Calculated properties

At the r2SCAN meta-GGA level, a Pd substitutional on Ba in tetragonal BaTiO3 (remark: the perfect host is probably unstable at 0 K) shows a net atomic charge of Pd from Bader analysis, defect charge state +2 of 1.39 e, a net atomic charge of Pd from Bader analysis, defect charge state +1 of 1.13 e, a net atomic charge of Pd from Bader analysis, defect charge state 0 of 0.83 e, a net atomic charge of Pd from Bader analysis, defect charge state -1 of 0.65 e and a net atomic charge of Pd from Bader analysis, defect charge state -2 of 0.28 e. According to HISS, a V_O–F pair near the SiO2/GaN heterointerface on the polar faces (1.2 Å into the amorphous SiO2 from interface 1, the Ga face, (0001), of GaN against SiO2) (remark: one site in one model; a metastable level in HSE06; includes a wider rearrangement of the stack; the same calculation in HSE06 missed its lab check) has a thermodynamic charge transition level ε(0/-1) referenced to the GaN valence band maximum of 3.47 eV. At the transition-state theory on r²SCAN+rVV10 with PBEsol's prefactor level, a single Zn adatom at a square-microfacet (A-type) step on the Hf(0001) surface (remark: this method missed its lab check on barriers; the slab's magnetism may be an artefact) shows a hop frequency per pathway along the bottom of the step at 25 °C of 140000 s⁻¹, a hop frequency per pathway along the bottom of the step at 100 °C of 4.2e+06 s⁻¹, a hop frequency per pathway along the bottom of the step at 250 °C of 2.1e+08 s⁻¹ and a hop frequency per pathway along the bottom of the step at 400 °C of 1.8e+09 s⁻¹. According to r²SCAN ΔSCF on r²SCAN+rVV10 geometries, a C atom (bonded to 3 H and C) of intact adsorbed EtOH on bare Si(111), with adatoms and rest atoms (2×2) (coverage 0.65 per nm²) (remark: not checked against measurements; the real surface's full reconstruction is left out) has a ΔBE C 1s (ref. C bonded to 3 H and C in gas-phase EtOH) of -0.06 eV, an initial-state part of the C 1s shift (relative to C bonded to 3 H and C in gaseous EtOH) of 1.59 eV and a final-state (screening) part of the C 1s shift (relative to C bonded to 3 H and C in gaseous EtOH) of -1.65 eV. According to TASK, a near-interface P–H complex (P on the Si site) in Si2N2O/Si(001) (3.5 Å into the Si from interface 1) (remark: one site in one model; shallow levels aren't counted) has an equilibrium charge state at EF = E_VBM of Si of 2 e and an equilibrium charge state at EF = EC in Si of 1 e. At the r²SCAN ΔSCF level, a Lu substitutional on Hf adjacent to a Si substitutional on Hf in monoclinic HfO2 (charge -1, atom: O with 1 Si at 1.63 Å, 1 Hf at 2.04 Å and 1 Lu at 2.25 Å, 1.6 Å from the defect) (remark: such values missed their lab check) shows a ΔEB(O 1s) relative to the same site in the perfect lattice of 0.66 eV, an O 1s core-level binding energy shift relative to the average over O sites in the perfect crystal of 0.41 eV, an initial-state contribution to the O 1s core-level shift relative to the same site in the perfect crystal of 0.13 eV and a final-state contribution to the O 1s core-level shift relative to the same site in the perfect crystal of 0.53 eV. At the PBEsol with a finer k-mesh on r²SCAN+rVV10 geometries level, a wurtzite-type Al0.86Sc0.14N(0001) capacitor with N-terminated TaN(111) electrodes at zero bias (8 cation planes thick, ordered alloy with zigzag chains of the rarer cation, rock-salt TaN strained to fit the film, abrupt single-domain model) (remark: the same calculation in HSE06 missed its lab check; an electrode reconstructed) shows a Φn (P pointing away from the interface) of 2.07 eV, an electron injection barrier at the electrode to which the polarization points of 2.01 eV, an EF − EV at the interface that the polarisation points away from of 1.29 eV and a hole Schottky barrier height with polarization pointing toward the interface of 1.35 eV. According to harmonic transition-state theory on r²SCAN+rVV10//rev-vdW-DF2, the reaction Ti(CH3)Cl3* → Ti(CH2)Cl3* + H* on Si/Ti-terminated C54-TiSi2(131) (axes a < b < c) (remark: the same calculation in rev-vdW-DF2 missed its lab check on barriers; a lower path, on which other bonds change too, may exist; it probably has a faster way to split) has a log10 of the forward rate coefficient in s⁻¹ at 200 °C of 0.3, a log10 of the forward rate coefficient in s⁻¹ at 300 °C of 2.6, a log10 of the forward rate coefficient in s⁻¹ at 400 °C of 4.2, a log10 kb (s⁻¹ per site, unit coverages) at 300 °C of -1.5 and a log10 of the reactive uptake coefficient per gas-surface collision at T = 300 °C of 0.0. At the RPBE level, HBr on an otherwise clean Re(0001) surface (coverage 0.95 per nm², intact) (remark: the same calculation in r2SCAN+rVV10 missed its lab check; at best metastable, as a reacted form is lower in r2SCAN+rVV10) shows an energy of adsorption, negative when adsorption is favorable of 0.01 eV. At the DD-PBE0 on r²SCAN geometries level, an extra Co atom in hydrogenated amorphous carbon (a-C:H) with 36% H (mean over cells' lowest sites) (remark: not checked against measurements; the glass is a bond-switching model; charge or spin leaves the guest in some cells) shows a transition level ε(+/0) measured from the VBM of 1.51 eV. At the binary-encounter-Bethe (BEB) theory on G0W0 levels//ωB97X-D3(BJ) level, gaseous GeCl(NMe2) (name: chloro(dimethylamido)germanium) (remark: not checked against measurements) shows an ionization rate constant Kiz for Maxwellian electrons at Te = 2 eV of 5e-16 m³/s, an ionization rate constant Kiz for Maxwellian electrons at Te = 3 eV of 3.8e-15 m³/s, an ionization rate constant Kiz for Maxwellian electrons at Te = 5 eV of 2.4e-14 m³/s and an ionization rate constant Kiz for Maxwellian electrons at Te = 10 eV of 1.2e-13 m³/s. At the HSE06 on r²SCAN+rVV10 geometries level, zinc and hafnium co-doped GaN, hexagonal BN-like polymorph with planarity enforced, 8.33% and 8.33% of cation sites respectively (clamped to the wurtzite phase's (0001) plane at 0% biaxial strain, one quasi-random Ga40Zn4Hf4N48 cell) (remark: this method missed its lab check) shows a calculated energy gap (counting any defect levels) of 2.74 eV. According to r²SCAN+rVV10, the reaction F(g) → F(surface) on bare Pd(111) following fluorine adsorption, 30.5 × 10¹⁴ cm⁻² F added (0.79 nm² cell) (remark: this method missed its lab check; a rebuilt layer, which a real surface needn't reach; its electronic state is in doubt; r2SCAN+rVV10's magnetism here may be an artefact) has a mean energy of reaction for building up this coverage from zero of -2.99 eV. At the PBE0-D3(BJ)/SMD//B3LYP-D4 level, the transformation of H2O2 plus TiF3(NH2) into NH3 plus TiF3(OOH) under aqueous conditions (undissociated molecules at 1 mol/L in pure water, no explicit solvent) (remark: checked against only a few measurements) shows a G(products) − G(reactants) at 25 °C of -50.0 kJ/mol. At the r2SCAN meta-GGA level, vacancy-mediated Ni diffusion in tetragonal Ru2Al3 in I4/mmm, no. 139 (on Al's site, paired with a vacancy of Al, rich limits set by the pure elements or spontaneous vacancies, ignoring other compounds) (remark: this method missed its lab check; an upper bound; diffusion in real samples may be far faster) shows an Ea for diffusion, equilibrium cv, Ru-rich of 2.89 eV and an Ea for diffusion, equilibrium cv, Al-rich of 4.17 eV. At the optB88-vdW//rev-vdW-DF2 level, Al(EtCp)I adsorbed on Al-terminated NiAl(100) (remark: the same calculation in rev-vdW-DF2 missed its lab check; an adsorbate's ring lies on the surface, and has nearly left its metal) shows a formation energy w.r.t. Al(s) + CH4(g) + HI(g) + H2(g) of 3.09 eV. At the r2SCAN meta-GGA level, a freestanding 1.12-nm-thick (100)-oriented thin film of cubic TaC in Fm-3m, no. 225 (5 atomic layers) (remark: this method missed its lab check on elements' work functions) shows a WF of 3.56 eV. At the transition-state theory on RPBE//r²SCAN+rVV10 level, the etch step (*Ge)2(*GeF)GeF + NH3(g) → (*Ge)2(*GeF)Ge(NH2) + HF(g) (NH3 replacing F) on F/Ge(100)-(2×1) with F-Ge-Ge-F dimers (1.28 nm² cell) (remark: r2SCAN+rVV10 missed its lab check on barriers; a lower path may exist; the products lie above the transition state) shows a log10 reaction rate (s⁻¹ per free site, from gas, 1 Torr, 600 °C) of 1.1, a base-10 logarithm of the first-order rate constant in s⁻¹ for reaction of the adsorbed reactant at 25 °C of 6.8 and a base-10 logarithm of the first-order rate constant in s⁻¹ for reaction of the adsorbed reactant at 250 °C of 9.1. At the DFT (PBEsol) level, boundary diffusion of Sb in fcc Ir along the Σ11 (113)[1-10] symmetric tilt boundary (remark: the same calculation in r2SCAN missed its lab check) shows a migration energy of the Sb–vacancy pair on Ir sites along [1-10] of 2.02 eV and a migration energy of the Sb–vacancy pair on Ir sites along [33-2] of 3.24 eV. According to ωB97M-V/C-PCM//B3LYP-D4, the aqueous cleavage of the Si-As bond of SiH2(OH)-AsH2 (a cluster model of arsenic-doped silicon) by HF2⁻ with NH4⁺ (3 further explicit waters, etchant at 1 mol/L, its parts already together, associative path) (remark: this method missed its lab check) has a ΔG‡ at 25 °C (maximum rise in G from the reactants or any prior minimum) of 49.1 kJ/mol and a log₁₀(k_TST/s⁻¹) per bond (25 °C, [preassociated etchant] = 1 M) of 4.2. According to r²SCAN+rVV10 + harmonic transition-state theory on rescaled rev-vdW-DF2 geometries and vibrations, O diffusion toward the bulk at the Si-terminated Mo3Si(110) surface (the most weakly bound atom of an adsorbed layer of 10.3 O atoms/nm² (7 per cell), with the others left on the surface, from its most stable site on the surface to that up to 2.15 Å deep) (remark: not checked against measurements) has a log₁₀(k/s⁻¹) at 200 °C of -11.5, a log₁₀(k/s⁻¹) at 300 °C of -7.2 and a log₁₀(k/s⁻¹) at 400 °C of -4.2. According to r²SCAN+rVV10, one C atom on a free-standing trigonal prismatic (1H) WSe2 monolayer with one top-plane Se atom removed (remark: bonds of the sheet break open; only between two bound sites, not for getting free) has a zero-point correction to the barrier to pass through the sheet from where it lands (from above) of -0.02 eV. At the r²SCAN with a full core hole level, an O atom (neighbours Ga at 1.85 Å (which has 4 O), Ga at 1.95 Å (5 O), In at 2.10 Å (5 O); 2.66 Å from the defect) at an O vacancy (charge 0; the missing O was bonded to 3 In and 1 Ga; nearest metals Ga at 1.6 Å, In at 1.8 Å, In at 2.6 Å, In at 2.7 Å and Ga at 3.2 Å) in a-InGaZnO (In:Ga:Zn = 1:4:1) (remark: such values missed their lab check; a learned potential made the glass) shows an O K-edge absorption onset shift relative to the same atom without the defect of -0.14 eV and a shift of the intensity-weighted mean energy of the O K-edge absorption vs. the same atom with the defect absent of 0.00 eV. According to RPBE//r²SCAN+rVV10, the reaction Al* + 3 F* + CH3SH(g) → Al vacancy + AlF2(SCH3)(g) + HF(g) at a top Al atom (originally bonded to 3 F and 3 O) on surface-fluorinated α-Al2O3(0001), 10.2 F nm⁻² (in a rebuilt form of the surface, 1.37 nm² cell) (remark: r2SCAN+rVV10 missed its lab check on which materials etch; the surface has many rebuilt forms, and lower ones may exist) has a ΔE_overall per atom removed of 3.45 eV.